DFT results

tetragonal AgCd₃Ca₈ (P422, #89) by PET-MAD-S 1.6 (machine-learned potential) => bulk elastic modulus 26 GPa